DFT results

We ran HSE06 on AsBeLuTe (P3m1) and found that its calculated bandgap energy is 0.48 eV.
When RuTeTi (F4̄3m) is calculated with r²SCAN, the mean atomic volume is 18.9 Å³/atom.
When CaO₄Pt₂ (P4₂/mmc) is calculated with PBEsol, the G is 45 GPa and the Young's modulus E is 117 GPa.
When DyOSi₃ (P3̄m1) is calculated with r2SCAN+rVV10, the formation enthalpy is -1.45 eV per atom.
We ran r2SCAN+U on BeFeGeO4 (R3) and found that its G is 42 GPa and its Young's modulus E is 114 GPa.
When AlZr₃ (Pm3̄n) is calculated with PBEsol, the G is 50 GPa and the Young's modulus E is 129 GPa. In experiments on AlZr3 (L1_2, Pm-3m), the Young's modulus is 135 GPa.
We ran r2SCAN, Reuss's bound at 300 K on anatase hafnium(IV) oxide (I4₁/amd) and found that its Reuss bulk modulus KR at 300 K (r2SCAN) is 189.9 GPa. Measurements on HfO2 (PbCl2 type, Pnma) find a bulk modulus of 340 GPa.
We ran r2SCAN+rVV10 on the (001) facet of BaHf₂K₃O₁₂W₂ (P4̄m2) and found that its surface energy is 1.32 J/m2.
We ran r2SCAN+rVV10 on Se₂TeZr (P1̄) and found that its formation enthalpy is -1.13 eV per atom.
We ran r2SCAN+rVV10 on Ba₆HfS₆Te₄ (P3̄) and found that its net magnetic moment μ is 0.00 μB/atom.
We ran r²SCAN on the (001) facet of Hf₄MoOScTc₂ (P4/mmm) and found that its surface energy is 1.35 J/m2.
We ran r2SCAN+rVV10 on ordered In₀.₈Ga₀.₂N (Cmc2₁) and found that its formation enthalpy is -0.24 eV per atom.
When F₅LuZn (C2/c) is calculated with PBE0, the calculated bandgap energy is 8.53 eV.
We ran HSE06 on C₂KN₇Na₄ (C2/m) and found that its calculated minimum direct band gap is 4.43 eV.
We ran HSE06 on ordered Ga₀.₇₅Al₀.₂₅N (Pm) and found that its net magnetic moment μ is 0.00 μB/atom.
We ran PBEsol on the (001) facet of CuHfSi (Pnma) and found that its work function Φ is 4.61 eV.
We ran G₀W₀@r2SCAN, with spin-orbit coupling where it matters, at 300 K on K₂NbO₆Sb (Fm3̄m) and found that its conduction-band density of states mass from G₀W₀ is 0.80 m0.
When MgN₃NbTi (P6₃mc) is calculated with r²SCAN, the calculated density is 5.73 g/cm³, the energy relative to competing phases is 9 meV per atom, the energy of cohesion is 6.07 eV per atom and the density of states at the Fermi energy is 0.03 per eV per atom.
We ran r²SCAN on the (113) surface of Hf3NiGe3 (C2/m) (no spin) and found that its work function Φ is 4.45 eV.
We ran r2SCAN+U on FeAuO2 (P41212) and found that its calculated density is 7.49 g/cm³ and its energy relative to competing phases is 193 meV per atom.
When IrLa₃O₇ (Cmcm) is calculated with r²SCAN, the mean atomic volume is 14.5 Å³/atom.
When Hg₂Th (P6₃/mmc) is calculated with r²SCAN, the net magnetic moment μ is 0.00 μB/atom.
When calcium hydride bromide (P4/nmm) is calculated with r2SCAN+rVV10, the net magnetic moment μ is 0.00 μB/atom.
When NaO₃Ru (Pnma) is calculated with r²SCAN, the calculated density is 5.38 g/cm³, the energy relative to competing phases is 30 meV per atom and the energy of cohesion is 4.56 eV per atom.
When Ba₂Ge₃Hf₂O₁₂ (P2₁) is calculated with HSE06, the calculated minimum direct band gap is 5.87 eV and the calculated E_gap with SO coupling is 5.87 eV.
We ran r²SCAN on Ba5Bi6O18 (P1) and found that its formation enthalpy is -1.82 eV per atom.
When BC₅Na (P6̄m2) is calculated with HSE06, the calculated minimum direct band gap is 0.90 eV, the calculated density is 2.03 g/cm³ and the energy relative to competing phases is 44 meV per atom.
We ran PBEsol on LuPd2Cu2 (Cmmm) and found that its net magnetic moment μ is 0.00 μB/atom.
When Bi₅O₁₅V₃ (P1) (temperature: 400) is calculated with Boltzmann equation in the hybrid HSE06, the HSE06-BTE ⟨κl⟩ at 400 K is 0.93 W/(m K), the κL along the lowest-κ direction at 400 K (HSE06, BTE) is 0.77 W/(m K), the lattice thermal conductivity anisotropy ratio κ_max/κ_min at 400 K (BTE, HSE06) is 1.50, the average fractional linewidth Γ/ω at T = 400 K from the HSE06 phonon BTE is 7.00 % and the coherence fraction κC/κL at 400 K (HSE06, BTE) is 57.52 %.
When the (150) facet of Co₃Mn (Cmmm) is calculated with r²SCAN, the work function Φ is 4.10 eV.
We ran r²SCAN on Ca2Pb3O8 (C2/m) and found that its bulk modulus K is 45 GPa.
When B₁₀Be₂Ti₅V (Amm2) is calculated with r²SCAN, the net magnetic moment μ is 0.00 μB/atom.